First-principles data

Task: estimate the HSE (32% exact exchange) result for Se incorporated into Al27Ga21N48.
Answer: ΔE_mix (unstrained binary reference) 11 meV per cation

Task: estimate the HSE (32% exact exchange) result for Sn incorporated into Al18Ga28In2N48.
Answer: ΔE_mix (unstrained binary reference) 29 meV per cation

Q: What does HSE (32% exact exchange) give for +2%-strained Al32Ga16N48 containing Se as an impurity?
A: The ΔE_mix (unstrained binary reference) is 17 meV per cation.

Q: What does HSE (32% exact exchange) give for +1.5%-strained Al36Ga12N48 containing Sn as an impurity?
A: The ΔE_mix (unstrained binary reference) is 9 meV per cation.

Task: estimate the HSE (32% exact exchange) result for −2%-strained Al35Ga10In3N48 containing Sn as an impurity.
Answer: ΔE_mix (unstrained binary reference) 83 meV per cation

Task: estimate the HSE (32% exact exchange) result for +1%-strained Al20Ga28N48 containing Sn as an impurity.
Answer: ΔE_mix (unstrained binary reference) 6 meV per cation